Computed values

diamond cubic Si (space group Fd-3m), Sn on Si's site next to interstitial Si, charge +1, spin 1/2, about Cs symmetry, nucleus: Si with 4 Si at 2.38 to 2.39 Å, 2.77 Å from the atom with the most spin by r2SCAN on HSE06 geometries (remark: this charge is never the stable one) => ∫(ρ↑ − ρ↓) dV over the atom's Voronoi cell 0.015 electrons
α-quartz silica, Au_Si center, charge -2, spin 1/2, about C1 symmetry, nucleus: Si with 4 O at 1.56 to 1.65 Å, 3.35 Å from the atom with the most spin by hybrid DFT (HSE06) => ∫(ρ↑ − ρ↓) dV over the atom's Voronoi cell 0.006 electrons, s-orbital spin population in the atom's PAW sphere 0.001 electrons, l = 1 component of the spin population in the atom's PAW sphere 0.003 electrons, d-projected spin magnetization within the atom's PAW sphere 0.003 electrons